Calculated properties

Within DFT (r2SCAN), MgZn₅ (Cmmm, no. 65) is found to have an ε″ (interband, 0.5 eV) of 198, an ε″ (interband, 0.75 eV) of 120, an ε″ (interband, 1 eV) of 63, an ε″ (interband, 1.25 eV) of 28, an ε″ (interband, 1.5 eV) of 16 and an ε″ (interband, 2 eV) of 9.8.